Computed values

VNbSe₄ (space group Pmma, No. 51) | r2SCAN meta-GGA | E_f: -0.56 eV atom⁻¹
FePt₂Ni₄ (space group R3̄m, No. 166) | DFT (PBEsol) | density of states within about 0.2 eV of the Fermi energy: 1.415 states/eV per atom | spin polarization near the Fermi level: -72.15 % | highest spin magnetic moment among all atomic sites: 2.863 μ_B
AuCuSn2 (space group Pnnm), -2% uniaxial strain along [010] | RPBE | calculated band gap: 0.00 eV
Na3VO4 (space group I-42m), on the lattice of Ag3VO4 | DFT (PBEsol) | calculated Eg^dir: 4.142 eV
TiMoS₂Se₂ (space group P3m1, No. 156) | PBE+D3(BJ) | mean atomic volume: 19.0 A^3/atom
Au₂Bi₂PNCl₂ (space group R3m, No. 160), under an applied pressure of 1.5 GPa | rVV10 | volume change: -3.502 %
Mg3ZnO4 (space group Pm-3m) | PET-OMAD-S (machine-learned potential) (remark: without LO-TO splitting) | maximum zone-center phonon frequency (no LO-TO splitting): 521 cm^-1
AuCuNiSn (space group Pmn2₁, No. 31), [001] axis strained uniaxially by +1% | DFT (PBE) | longest Au–neighbour distance in the first coordination sphere: 2.995 angstrom | mean lateral strain ε_lat: -0.411 %